DFT results

| Crystal | Symmetry | Case | Functional | Remark | Result |
|---|---|---|---|---|---|
| Li2IrOsO6 | R-3 | - | PBE | - | E_f -1.27 eV per atom |
| Fe3NiP4 | Cm | - | PBE | - | electronic density of states near the Fermi level (within about 0.2 eV) 0.539 states/eV per atom; spin polarisation near the Fermi level -41.43 %; maximum local spin moment 0.799 μ_B |
| Ga2SeS | - | nanosheet | LDA | - | directionally averaged hole effective mass (harmonic mean) 4.316 m0 |
| Pb2SSe | R-3m | P = 0.5 GPa | PET-OMat-S (machine-learned potential) | - | lowest zone-center optical phonon frequency (negative if imaginary) 39.93 cm-1 |
| La2TiBiO6 | R3 | - | r2SCAN | - | calculated E_g 0.97 eV |
| PdAuSn8 | C222 | - | MACE-MPA-0 (machine-learned potential) | without LO-TO splitting | ω_max(Γ) 138 cm-1 |
| Ta3CN2 | C2/m | - | PBEsol | - | atomic volume 10.7 A^3/atom |
| SnO | - | nanosheet, +4% in-plane biaxial strain | r2SCAN | - | ionization energy 5.54 eV |